Simulation summary

| crystal | symmetry | case | method | remark | result |
|---|---|---|---|---|---|
| PaC2 | I4/mmm | (001) face, 15.2 Å film | r²SCAN+SOC | - | density of states within about 0.2 eV of the Fermi level 0.916 states/eV per atom |
| Hf3ZrO4S2Te2 | P1 | - | PBE | - | calculated band gap 1.74 eV |
| GaAl2Sb3 | P3m1 | neutral V_Sb defect (next to 4 Al), 24-atom cell | PBE | - | mean outward shift of the defect site's first shell of neighbours -0.260 Å; largest shift of a host atom 0.782 Å |
| InCu3O2 | R-3m | Zn_In defect, 1 in 4 | SevenNet-0 (machine-learned potential) | - | substitution energy 0.14 eV |
| Ba4Zn2BiSb3 | Cm | - | PET-OMAD-S (machine-learned potential) | - | shear modulus (Hill average) 16.35 GPa; Young's modulus (Hill average) 41.88 GPa; highest zone-centre vibration of the computed cell 166.0 cm⁻¹; energy of mixing from Ba2ZnBi2 and Ba2ZnSb2 in the Ibam structure 1.009 meV/atom |
| B20 MnSi | - | (001) face, 4.4 Å film | PW91 | doubtful: it includes the strain energy of another functional's geometry | surface energy 1.92 J/m² |
| hcp Ru | P63/mmc | (10-10) surface, 18.6 Å film | r2SCAN | doubtful: it includes the strain energy of another functional's geometry | surface energy 3.19 J/m² |
| SnPbGe2Se3S | Cm | - | optB86b-vdW | doubtful: it includes the strain energy of another functional's geometry | energy of formation -0.41 eV per atom |
| Mg4CdCuO6 | P2/m | neutral V_O defect (site 3 of 4), 24-atom cell | PBEsol0 | - | calculated widest gap near the Fermi level 0.879 eV |
| LiC | Immm | N_C defect, 1 in 16 | PBE | doubtful: the moment doesn't fit the electron count, so bands are partly filled on this k-mesh | net spin moment of the cell 0.778 μB; largest spin moment on one atom 0.069 μB |
| Ge5Si2C5 | Pm | neutral C_Si defect (3-fold site), 24-atom cell, from the pure elements | LDA | doubtful: it includes the strain energy of another functional's geometry | defect formation energy 3.86 eV |
| MgZn3S4 | P-43m | - | PBE | - | highest zone-centre vibration of the computed cell 349.2 cm⁻¹; energy of mixing from ZnS and MgS in the F-43m structure 8.346 meV/atom |
| Ca2Mg2CdO5 | Immm | - | HSE06 | - | calculated band gap 3.62 eV |
| Cs2NaBr3 | P-3m1 | (11-20) surface, 7.1 Å film | HSE06@PBE | - | calculated smallest direct gap 4.754 eV |
| Ni3TeO6 | R3 | Cl_O defect (site 2 of 2), 1 in 24 | PBEsol | not the ground state | substitution energy 2.39 eV |
| chalcopyrite CdSiAs2 | I-42d | - | LDA | - | shear modulus (Hill average) 35.01 GPa; Young's modulus (Hill average) 90.22 GPa; elastic constant C11 106.9 GPa; elastic constant C12 53.86 GPa; elastic constant C13 56.52 GPa; elastic constant C33 93.08 GPa |